Simulation summary

Within r2SCAN, LiAgTa$_{2}$O$_{6}$ [R32, no. 155] is found to have a v$_{t}$ (polycrystal) of 3.124 km s⁻¹ and a Debye characteristic temperature from elastic data of 459.9 K.